Simulation summary

Within r2SCAN meta-GGA, Ca4PtAu3 (Pmm2, #25) is found to have a plasma energy ħω_p of 4.24 eV, an rms electron group velocity at E_F of 6.48 ×10⁵ m/s, a product of resistivity and mean free path of 19.2 ×10⁻¹⁶ Ω m², a smallest intraband plasma frequency of 3.49 eV, a largest intraband plasma frequency of 5.25 eV and a best-axis ρλ of 13.1 ×10⁻¹⁶ Ω m².

Rb2CdO2 (Pbcn, #60) was studied in r2SCAN + spin-orbit coupling, where its valence-band spin-splitting energy equals 0.00 meV, its coefficient α of the SOC-induced valence-band spin splitting equals 0.00 eV Å, its energy separation of the spin-split conduction bands equals 0.00 meV and its conduction-band spin-splitting coefficient α equals 0.00 eV Å.